rhombohedral Co₁₁Mn₄Ge₅ (R-3m) | r2SCAN | electron occupation of the 4p subshell per germanium atom 3.3 | mean energy of the filled germanium 4p states measured from the Fermi level -4.76 eV
orthorhombic Rh₂Y₅Te₂ (Cmce) | r²SCAN+rVV10 | electron occupation of the 5p subshell per tellurium atom 4.6 | mean energy of the filled tellurium 5p states measured from the Fermi level -3.99 eV
monoclinic Pt₃Si | r2SCAN | electron occupation of the 5d subshell per platinum atom 9.0 | mean energy of the filled platinum 5d states measured from the Fermi level -3.85 eV | electron occupation of the 3p subshell per silicon atom 2.6 | mean energy of the filled silicon 3p states measured from the Fermi level -5.76 eV
Hg3SiTe2F6 (C2/m) | r²SCAN+rVV10 | electron occupation of the 5p subshell per tellurium atom 4.4 | Te 5p-band center vs. VBM (occupied states) -1.72 eV | electron occupation of the 2p subshell per fluorine atom 5.7 | F 2p-band center vs. VBM (occupied states) -3.20 eV
monoclinic ScCsGeS₃ (P2₁/m) | r²SCAN+rVV10 | electron occupation of the 5p subshell per cesium atom 6.0 | Cs 5p-band center vs. VBM (occupied states) -8.89 eV | electron occupation of the 3d subshell per scandium atom 1.6 | electron occupation of the 4s subshell per germanium atom 1.6 | Ge 4s-band center vs. VBM (occupied states) -7.51 eV | electron occupation of the 4p subshell per germanium atom 2.2
monoclinic Cu₂Rb₃CsAs₂ (Pm) | r²SCAN+rVV10 | electron occupation of the 5p subshell per cesium atom 5.9 | Cs 5p-band center vs. VBM (occupied states) -9.83 eV | electron occupation of the 4p subshell per rubidium atom 6.0 | Rb 4p-band center vs. VBM (occupied states) -12.47 eV | electron occupation of the 3d subshell per copper atom 9.8 | Cu 3d-band center vs. VBM (occupied states) -2.05 eV
Ba4RhIr2O10 (Cmc21) | r2SCAN | electron occupation of the 5p subshell per barium atom 5.9 | Ba 5p-band center vs. VBM (occupied states) -11.94 eV | electron occupation of the 4d subshell per rhodium atom 7.1 | Rh 4d-band center vs. VBM (occupied states) -3.21 eV | electron occupation of the 5d subshell per iridium atom 6.6 | Ir 5d-band center vs. VBM (occupied states) -4.12 eV
rhombohedral Co₂S₃ (cobalt(III) sulfide) (R-3c) | r2SCAN | electron occupation of the 3d subshell per cobalt atom 7.7 | Co 3d-band center vs. VBM (occupied states) -2.48 eV | electron occupation of the 3p subshell per sulfur atom 4.5 | S 3p-band center vs. VBM (occupied states) -4.56 eV
monoclinic Pd₃Te₂Se₂ (C2/m) | r2SCAN | electron occupation of the 4p subshell per selenium atom 4.4 | mean energy of the filled selenium 4p states measured from the Fermi level -3.34 eV
rhombohedral Mg₄GeSi (R-3m) | r2SCAN | electron occupation of the 4s subshell per germanium atom 1.7 | Ge 4s-band center vs. VBM (occupied states) -8.57 eV | electron occupation of the 4p subshell per germanium atom 4.7 | Ge 4p-band center vs. VBM (occupied states) -2.27 eV | electron occupation of the 3p subshell per silicon atom 4.6 | Si 3p-band center vs. VBM (occupied states) -2.30 eV
K3VS4 (Pnma) | r²SCAN+rVV10 | electron occupation of the 3p subshell per potassium atom 6.0 | K 3p-band center vs. VBM (occupied states) -12.90 eV | electron occupation of the 3d subshell per vanadium atom 3.7 | V 3d-band center vs. VBM (occupied states) -2.20 eV | electron occupation of the 3p subshell per sulfur atom 4.8 | S 3p-band center vs. VBM (occupied states) -1.62 eV
La2Ni9Ge (Cmmm) | r2SCAN | electron occupation of the 5d subshell per lanthanum atom 2.5 | mean energy of the filled lanthanum 5d states measured from the Fermi level -2.87 eV | electron occupation of the 4f subshell per lanthanum atom 0.3 | mean energy of the filled lanthanum 4f states measured from the Fermi level -1.85 eV | electron occupation of the 3d subshell per nickel atom 8.9 | mean energy of the filled nickel 3d states measured from the Fermi level -1.82 eV